Simulation summary

Compound; Symmetry; Functional; Result
Sc₂Pd₂Ag; P4/mbm, no. 127; r²SCAN; "states at the Fermi level per eV per atom of its element (Sc 3d) 1.09; states at the Fermi level per eV per atom of its element (Pd 4d) 0.13; states at the Fermi level per eV per atom of its element (Ag 4d) 0.039"
SrSn4; Imma; r²SCAN; "states at the Fermi level per eV per atom of its element (Sr 4d) 0.29; states at the Fermi level per eV per atom of its element (Sn 5s) 0.073; states at the Fermi level per eV per atom of its element (Sn 5p) 0.38"
Li₂BaCu₂P₂; R3̄m, no. 166; r²SCAN; "states at the Fermi level per eV per atom of its element (Ba 5d) 0.38; states at the Fermi level per eV per atom of its element (Cu 3d) 0.084; states at the Fermi level per eV per atom of its element (P 3p) 0.17"
CrRu₅; Cm, no. 8; r²SCAN; "states at the Fermi level per eV per atom of its element (Cr 3d) 0.84; states at the Fermi level per eV per atom of its element (Ru 4d) 0.70"
La₃RuCu; C2/m, no. 12; r²SCAN; "states at the Fermi level per eV per atom of its element (La 5d) 0.76; states at the Fermi level per eV per atom of its element (La 4f) 0.061; states at the Fermi level per eV per atom of its element (Ru 4d) 0.29; states at the Fermi level per eV per atom of its element (Cu 3d) 0.071"
FeRhSb₆; C2/m, no. 12; r²SCAN; "states at the Fermi level per eV per atom of its element (Fe 3d) 0.12; states at the Fermi level per eV per atom of its element (Rh 4d) 0.029; states at the Fermi level per eV per atom of its element (Sb 5s) 0.005; states at the Fermi level per eV per atom of its element (Sb 5p) 0.032"
Ti2PdPt3; Cmmm; r²SCAN; "states at the Fermi level per eV per atom of its element (Ti 3d) 0.88; states at the Fermi level per eV per atom of its element (Pd 4d) 0.24; states at the Fermi level per eV per atom of its element (Pt 5d) 0.26"
Ba3Ag2Zn; Pnma; r²SCAN; "states at the Fermi level per eV per atom of its element (Ba 5d) 1.00; states at the Fermi level per eV per atom of its element (Ag 4d) 0.030; states at the Fermi level per eV per atom of its element (Zn 3d) 0.004"